Computed values

Within HSE06, a Si dangling bond (backed by three O) with added H near the interface of SiO2 on Si0.75Ge0.25(001) strained to Si (3.6 Å into the amorphous SiO2 from interface 2) (remark: one site in one model; a lower structure may be missing; this method missed its lab check) is found to have an EB for H relative to H_i 5.4 Å into a-SiO2 (EF at Si0.75Ge0.25 VBM, EB > 0 bound) of 3.35 eV, a H passivation (binding) energy vs. interstitial H at 5.4 Å depth in amorphous SiO2, EF − EV = Eg/2 in Si0.75Ge0.25, positive if bound of 3.80 eV and an Eb,H (positive if bound) w.r.t. interstitial H 5.4 Å into amorphous SiO2 at EF = EC(Si0.75Ge0.25) of 3.64 eV.